Q: What does DFT-r2SCAN give for C5NbZr4 (I4/mmm, #139)?
A: The incompressibility is 245 GPa.

Task: estimate the r²SCAN+U result for MnNiO12V4 (C2, #5).
Answer: hole effective mass at 15° from the c axis 17 m_e, b-axis hole mass m_h,b 32 m_e and hole effective mass at 15° from the normal to the bc plane 44 m_e

Task: estimate the DFT-r2SCAN result for NaCdVO4 (Cmcm).
Answer: bulk modulus divided by modulus of rigidity 2.54, compressional wave velocity 5.59 km s⁻¹, transverse speed of sound 2.84 km s⁻¹, mean sound speed 3.18 km s⁻¹, θ_D 399 K and κ_min 1.1 W/m·K

Task: estimate the r²SCAN+rVV10 result for Ba2PdCu (R3m).
Answer: dip position in the reflection spectrum 500 nm and R_min at the reflectivity dip 34 %

Task: estimate the r²SCAN+rVV10 shifted to the HSE06 gap result for Cl6LiRbTi (P312, #149).
Answer: photon energy at which the direct absorption coefficient reaches 1 μm⁻¹ 3.70 eV, theoretical absorption onset energy minus bandgap 0.02 eV, photon energy at which the direct absorption coefficient reaches 10 μm⁻¹ 3.78 eV, direct-transition absorption coefficient α(589 nm) 0.00 per μm and ideal solar conversion efficiency of a 0.5 micron thick PV cell without phonon-assisted absorption 0.6 %

Q: What does DFT-r2SCAN give for La4Ir2Sn (Cmcm)?
A: The reflectivity at 450 nm is 47 %, the reflectivity at 550 nm is 49 %, the reflectivity at 633 nm is 47 % and the reflectivity at 650 nm is 48 %.

Task: estimate the r²SCAN+rVV10 result for MgSb2Zr (P-3m1, #164).
Answer: reflectivity at 450 nm 37 %, reflectivity at 550 nm 37 %, reflectivity at 633 nm 40 % and reflectivity at 650 nm 42 %

Task: estimate the DFT-HSE06 result for O6SrTeV (P-31c, #163).
Answer: maximum absolute local magnetic moment on V (atomic-sphere integration) 0.80 Bohr magnetons

Q: What does DFT-r2SCAN give for MgPt4Zn2Zr (P4/mmm, #123)?
A: The plasma frequency ω_p is 5.53 eV, the √⟨v_F²⟩ is 8.07 ×10⁵ m/s, the ρ_0λ product is 13.3 ×10⁻¹⁶ Ω m², the lowest plasma frequency ω_p is 2.65 eV, the max. plasma freq. is 6.51 eV and the electrical resistivity times electron mean free path (ρ·λ) for transport along the best axis is 9.87 ×10⁻¹⁶ Ω m².

Task: estimate the r²SCAN+rVV10 result for Ag3HfTe4 (P-43m).
Answer: imaginary part of the interband dielectric function at 3 eV 7.9 and imaginary part of the interband dielectric function at 5 eV 4.5

Task: estimate the r²SCAN+rVV10 result for Cs3Bi7Se12 (Cm).
Answer: elastic tensor component C44 23.7 GPa, elastic tensor component C55 19.5 GPa, elastic tensor component C66 15.3 GPa, elastic tensor component C15 3.5 GPa, elastic tensor component C25 -2.7 GPa and elastic tensor component C35 6.3 GPa

Q: What does DFT-r2SCAN give for Co7Se8 (P3121, #152)?
A: The modulus of rigidity is 40.6 GPa, the E is 106 GPa, the Poisson ratio (ν) is 0.30, the calculated density is 7.23 g/cm³, the bulk modulus B is 89.0 GPa and the elastic anisotropy (universal index) is 0.07.

Q: What does DFT-r2SCAN give for LaAuGa3 (Cmcm)?
A: The enthalpy of formation is -0.7 eV per atom.

Task: estimate the DFT-r2SCAN result for Pd3Cu2Au7 (Fmmm).
Answer: Pd 4d projected DOS at the Fermi level (states/eV per Pd atom) 0.28, Cu 3d projected DOS at the Fermi level (states/eV per Cu atom) 0.089 and Au 5d projected DOS at the Fermi level (states/eV per Au atom) 0.10

Q: What does DFT-r2SCAN give for BaGaGeIn2 (Imm2, #44)?
A: The absorption cross section per unit volume of a small sphere in water from 400 to 700 nm is 12 μm²/μm³ and the absorption cross section per unit volume of a small sphere in water from 700 to 1350 nm is 3.9 μm²/μm³.

Q: What does r²SCAN+U give for MnUF6·3H2O (C2/c, #15)?
A: The μ_Mn is 4.23 Bohr magnetons and the μ_U is 1.71 Bohr magnetons.